DFT results

the gas-phase reaction Sn(OtBu)4 + NH3 → Sn(NH2)(OtBu)3 + tBuOH was studied in r²SCAN-D4//PBE0-D3(BJ) (remark: not checked against measurements), where its reaction enthalpy at 298 K equals 36.3 kJ/mol.
B migration by the interstitial mechanism in zinc-blende AlAs (space group F-43m) (path: the lowest for long-range travel, charge +1) was studied in HSE06 (remark: a rival form or path lies close; not checked against measurements), where its migration volume (positive if pressure raises the barrier) equals -9.9 Å³, its slope of the migration barrier with tensile biaxial strain in the (001) plane (minimum over orientations) equals 31 meV/%, its slope of the migration barrier with tensile biaxial strain in the (001) plane (maximum over orientations) equals 58 meV/%, its slope of the migration barrier with tensile strain under uniaxial stress along [110] (minimum over orientations) equals 12 meV/% and its slope of the migration barrier with tensile strain under uniaxial stress along [110] (maximum over orientations) equals 28 meV/%.
Y on Si's site in zinc-blende SiGe (space group F-43m) (an ordered alloy, charge +1, atom: Ge with 3 Si at 2.40 to 2.41 Å and 1 Y at 2.86 Å, 2.9 Å from the defect) was studied in PBEsol ΔSCF on r²SCAN geometries (remark: such values missed their lab check; one k-point can split like atoms by about 0.3 eV), where its core-level Ge 2p binding-energy shift (relative to the perfect crystal) equals -0.38 eV.
Within binary-encounter-Bethe (BEB) theory on Hartree-Fock orbitals with an ωB97M-V threshold, gaseous PdOBr (name: bromooxopalladium) (remark: not checked against measurements; its ionization threshold is unsure; Hartree-Fock's electronic state may differ from DFT's) is found to have an electron-impact ionization rate coefficient (Maxwellian electrons, kT = 2 eV) of 3.7e-16 m³/s, an electron-impact ionization rate coefficient (Maxwellian electrons, kT = 3 eV) of 2.8e-15 m³/s, an electron-impact ionization rate coefficient (Maxwellian electrons, kT = 5 eV) of 1.6e-14 m³/s and an electron-impact ionization rate coefficient (Maxwellian electrons, kT = 10 eV) of 7.7e-14 m³/s.
Ag_Ru in RuSi(110) (CsCl type, Ru/Si termination, depth 0.2 Å) was studied in r²SCAN+rVV10 on rescaled rev-vdW-DF2 geometries (remark: the same calculation in rev-vdW-DF2 missed its lab check on pure metals), where its substitution energy (Ag taken from solid Ag, Ru returned to solid Ru) equals 1.36 eV.
LaRu$_2$P$_2$ (space group I4/mmm) (structure optimized with r2SCAN) was studied in r²SCAN + spin-orbit coupling, where its mean Fermi velocity equals 5.30 ×10⁵ m/s.
Within r2SCAN, antipolar orthorhombic (Pbca) Hf0.5Zr0.5O2 with Gd on 3.12% of the cation sites and Ta on 3.12% of the cation sites (stress-free, one quasi-random Hf15Zr15GdTaO64 cell) (remark: not checked against measurements) is found to have an energy relative to the polar Pca21 phase of -13.1 meV per formula unit.
The complex formed by boron replacing silicon and carbon replacing nitrogen (BSi–CN) in β-Si$_3$N$_4$ (charge +1, spin 1/2, on the N site with 3 Si at a mean 1.73 Å, about C1 symmetry, nucleus: Si with 4 N at 1.70 to 1.91 Å, 2.71 Å from the atom with the most spin) was studied in HSE06 (remark: the isotropic part lacks core polarization), where its isotropic ²⁹Si hyperfine coupling a equals -20.3 MHz and its axial ²⁹Si hyperfine coupling b (A∥ = a + 2b) equals -2.10 MHz.
The Cu impurity on the (0001) surface of Ru (space group P6$_3$/mmc) (unreconstructed vicinal (01$\bar{1}$9) surface, close-packed A-type step (square microfacet), alternating A and B steps, average terrace width 10.5 Å, one Cu per 8.1 Å of step length, relative to Cu substituting for a surface-layer Ru atom at the terrace center) was studied in RPBE on rescaled PBEsol geometries (remark: not checked against measurements), where its site energy (in place of a step-edge Ru atom) equals -0.35 eV, its site energy (in place of a top-layer Ru atom at the step's foot) equals 0.30 eV, its site energy (attached to the step as an adatom, with the extra Ru atom at the bulk's energy) equals -0.27 eV and its site energy (as an adatom on the terrace, with the extra Ru atom at the bulk's energy) equals 0.43 eV.
Within optB88-vdW//r²SCAN+rVV10, bis(ethylbenzene)molybdenum adsorbed on a full inhibitor layer of bis(dimethylamino)dimethylsilane (bound by SiMe2(NMe2)2 → SiC4H12N* + C2H6N*; 1.3 per nm²), less one molecule per cell, on W (110), bare (1.48 nm² periodic slab model) (remark: not checked against measurements; a structure isn't fully relaxed; crowded by its periodic images) is found to have a molecular adsorption energy (negative if bound) of -2.61 eV.
PhSH adsorbed on hydroxylated monoclinic ZrO2(-111), with 4.5 bridging OH per nm² (molecular adsorption, coverage 0.75 nm⁻²) was studied in r²SCAN+rVV10 (remark: at best metastable, as a reacted form is lower in r2SCAN+rVV10), where its shortest bond from adsorbate S to surface Zr equals 2.92 Å.
an isolated system of one neutral magnesium atom and one neutral arsenic atom (lowest-lying state found, measured from the free-atom dissociation limit) was studied in scalar-relativistic Hartree-Fock (remark: not checked against measurements), where its interaction energy (0.2 Å apart) equals 7595.9 eV, its interaction energy (0.25 Å apart) equals 4789.2 eV, its interaction energy (0.3 Å apart) equals 3138.9 eV, its interaction energy (0.35 Å apart) equals 2129.0 eV, its interaction energy (0.4 Å apart) equals 1489.4 eV and its interaction energy (0.45 Å apart) equals 1076.7 eV.
Within ωB97M-V//ωB97X-D3(BJ), gaseous Zn(SiMe3) (name: (trimethylsilyl)zinc) (remark: not checked against measurements) is found to have a vertical ionization energy of 6.20 eV, an adiabatic ionization energy of 5.87 eV, a vertical electron affinity of 0.56 eV, an adiabatic electron affinity of 0.85 eV and an anion vertical detachment energy of 1.08 eV.
Within HSE06 ΔSCF on r²SCAN+rVV10 geometries, an Al atom (in AlCl; bonded to Cl, and to 3 O of the surface) of the adsorbed product of the step O-H* + O-AlMeCl* → (O)2AlCl* + CH4 (earlier: AlMe2Cl monomer binds at O-H and loses Me as CH4) on amorphous SiO$_2$ with a surface OH density of 4.1 nm⁻² (at a coverage of 0.69/nm²) (remark: not checked against measurements; one small patch, and a learned potential made the glass; the surface is metastable, as it has a lower form; the product may have lower forms) is found to have a core-level Al 2p3/2 binding-energy shift (relative to Al bonded to 2 C and Cl in gaseous AlMe2Cl) of 0.50 eV.
Within r²SCAN+rVV10, a ferroelectric Pca2_1 Hf$_{0.5}$Zr$_{0.5}$O$_2$(001) film sandwiched between Pt(110) electrodes under short-circuit conditions (8 cation planes thick, ordered alloy, fcc Pt strained to fit the film, abrupt single-domain model, polarization counted from cubic fluorite, at the interface that the polarization points away from) (remark: not checked against measurements; the electrode is strained by up to 5.7%; an electrode reconstructed) is found to have an areal density of contacts from the film's O to the electrode's Pt of 10.1 per nm², a shortest length of contacts from the film's O to the electrode's Pt of 1.99 Å, a mean length of contacts from the film's O to the electrode's Pt of 2.06 Å, an areal density of contacts from the film's Hf to the electrode's Pt of 8.8 per nm², a shortest length of contacts from the film's Hf to the electrode's Pt of 2.95 Å and a mean length of contacts from the film's Hf to the electrode's Pt of 3.42 Å.
Within B3LYP-D4/C-PCM, the second transition state in the aqueous cleavage of the Si-C bond of SiF3-CH2SiH3 (a cluster model of SiC or SiCO) by acid hydrolysis with H3O⁺ (3 further explicit waters, etchant at 1 mol/L, associative path; at this point: Si-O forms, Si-C breaks and 3 H transfers) is found to have a Si-C distance (bond to the leaving group) of 2.000 Å and a magnitude of the imaginary frequency of 271 cm-1.
Within r2SCAN, indium replacing scandium (InSc) in Al$_3$Sc (space group Pm$\bar{3}$m) (remark: not checked against measurements) is found to have a solution energy (against bulk In and bulk Sc) of 3.69 eV.
the second transition state in the aqueous cleavage of the Si-O bond of Si(OH)2-O in the ring Si(OH)2O(SiH2O) (a cluster model of strained SiO2) by OH⁻ (3 further explicit waters, etchant at 1 mol/L, associative path; at this point: H transfer) was studied in ωB97M-V/SMD//B3LYP-D4, where its Si-O Wiberg bond order (bond to the leaving group) equals 0.61, its intrinsic atomic orbital charge on the central Si equals 1.82 e and its intrinsic atomic orbital charge on the leaving O equals -1.07 e.
Within r2SCAN, chromium replacing aluminum (CrAl) in corundum (Al$_2$O$_3$) (spin-polarized, total moment 3 μB at charge state 0 and 4 μB at charge state -1) (remark: such values missed their lab check) is found to have a relaxation energy (charge 0, from the geometry of charge -1) of 1.54 eV, a Huang Rhys factor (charge 0, from the geometry of charge -1) of 22, an effective phonon energy (charge 0, along the 0/-1 configuration coordinate) of 63 meV, a relaxation energy (charge -1, from the geometry of charge 0) of 1.55 eV, a Huang Rhys factor (charge -1, from the geometry of charge 0) of 23 and an effective phonon energy (charge -1, along the 0/-1 configuration coordinate) of 58 meV.
Within RPBE//rev-vdW-DF2, dissociation of adsorbed MoO$_2$Cl into MoO$_2$* and Cl* on Si-terminated t-MoSi$_2$(112) (tetragonal) (remark: this method puts whole depositions too far uphill; the surface itself rearranges) is found to have a reaction energy (each species adsorbed separately) of -0.44 eV.
a 3C-SiC crystal (F-43m) with 1.8×10²¹ tin atoms per cubic centimeter incorporated on 3.7% of its carbon sites (periodic dopants in the neutral charge state, lattice vectors of the r2SCAN-relaxed undoped host, spin-orbit effects omitted) was studied in LAK on r²SCAN geometries (remark: not checked against measurements; the valence band edge is ill-defined), where its theoretical mean energy of the Sn p level in the gap (above the valence band edge) equals 0.90 eV, its theoretical bottom of the Sn p level in the gap (above the valence band edge) equals -0.08 eV, its theoretical top of the Sn p level in the gap (above the valence band edge) equals 1.54 eV, its filling of the Sn p level in the gap equals 100 % and its share on Sn of the Sn p level in the gap equals 35 %.
substitutional C at a lattice site 4.0 Å below the ferromagnetic Co(0001) surface (structural relaxation displaces carbon from the site) was studied in r²SCAN+rVV10 on rescaled rev-vdW-DF2 geometries (remark: the same calculation in rev-vdW-DF2 missed its lab check on pure metals), where its substitution energy (C taken from gaseous CH4 minus 2 H2, Co returned to ferromagnetic solid Co) equals 4.07 eV.
Within r²SCAN+rVV10, an O vacancy near the interface of amorphous HfO$_2$ on single-layer WS$_2$ (3.2 Å into the amorphous HfO2 from interface 1, total charge +1, reaction: H in the O vacancy → the vacancy + H on a nearby anion) (remark: one path at one site in one model; the products have a lower arrangement; not checked against measurements) is found to have a reverse barrier of 0.42 eV and a reaction energy (final less initial state) of 2.04 eV.
As on O's site in β-Ga2O3 (space group C2/m) (on the O site with 4 Ga neighbours at a mean 2.01 Å, net spin 0 μB at charge +5 and 1 μB at charge +4) was studied in DD-r²SCAN (remark: it has rearranged away from the named sites; the same atoms are lower as another defect; one charge is never the lowest (negative U); an unsure charge correction; from an extrapolated curve; such values missed their lab check), where its relaxation energy (charge +4, from the geometry of charge +5) equals 1.86 eV and its Huang Rhys factor (charge +4, from the geometry of charge +5) equals 55.